DFT results

| formula | symmetry | case | method | surface energy [J/m²] |
|---|---|---|---|---|
| Li₂BaSrSb₂ | P3̄m1, No. 164 | (011̄3) face | DFT-r2SCAN | 0.6 |
| Ag₃₅Se | P6̄m2, No. 187 | (101̄0) face | DFT-r2SCAN | 0.8 |
| Be₄BCl₃F₈ | Amm2, No. 38 | (100) face | DFT-r2SCAN | 0.0 |
| B₃AsP₂ | Cmc2₁, No. 36 | (100) face | r²SCAN+rVV10 | 1.7 |